Compound, Symmetry, Case, Method, Remark, Result
Al4MgZnO8, F-43m, -, MACE-MPA-0 (machine-learned potential), -, enthalpy of formation -2.96 eV/atom
B20 CoSi, P213, "neutral Co vacancy, 32-atom cell, Co-rich", WC, doubtful: it includes the strain energy of another functional's geometry, formation enthalpy 1.49 eV
orthorhombic Ag4In2SnSb, Pmm2, "neutral tin vacancy, periodic cell with 32 atoms", GGA-PBE, -, mean outward displacement of first-shell atoms from the defect site -0.353 Å; displacement d_max of the most displaced host atom 1.361 Å
rhombohedral SnHfO3, R-3, -, r2SCAN+rVV10, -, enthalpy of formation -2.85 eV/atom